tetragonal Hf4 P1 Zn1 (space group I422) | r2SCAN (remark: doubtful) | electron-phonon resistivity at 300 K 61 micro-ohm cm
orthorhombic Hf2 N2 S1 (space group Immm) | PET-MAD-S 1.6 (machine-learned potential) | ΔE relative to P63/mmc 44.99 meV atom⁻¹
tetragonal Ni1 Si2 V2 (space group P4/mbm) | PET-OMat-S (machine-learned potential) | E_f -0.5 eV/atom
monoclinic Ge4 Si3 Sn1 (space group Pm) | r2SCAN (remark: without LO-TO splitting) | top zone-centre optical mode 460 cm-1